xenotime terbium orthophosphate / r²SCAN / root mean square atomic displacement (Tb, ∥ c, 298 K) 0.052 Å / square root of the mean-square displacement (MSD) of Tb along an axis normal to c at 298 K 0.065 Å / root mean square atomic displacement (P, ∥ c, 298 K) 0.050 Å / square root of the mean-square displacement (MSD) of P along an axis normal to c at 298 K 0.064 Å / root mean square atomic displacement (O, ∥ c, 298 K) 0.069 Å / square root of the mean-square displacement (MSD) of O along an axis normal to c at 298 K 0.087 Å
CaZnOS (Cmc21) / r²SCAN (remark: signs depend on the cell's orientation) / piezoelectric coefficient d<sub>15</sub> -8.0 pC/N / piezoelectric coefficient d<sub>24</sub> -9.1 pC/N / piezoelectric coefficient d<sub>31</sub> -0.5 pC/N / piezoelectric coefficient d<sub>32</sub> -3.4 pC/N / piezoelectric coefficient d<sub>33</sub> 3.3 pC/N